DFT results

bare WC(0001), ending in W, etch step HBr(g) → Br (on 3 W) + H (on 3 W) (HBr breaking its H-Br bond), 0.88 nm² cell | rev-vdW-DF2//r2SCAN+rVV10 (remark: not checked against measurements) | reaction energy from the separated reactants to the product -3.33 eV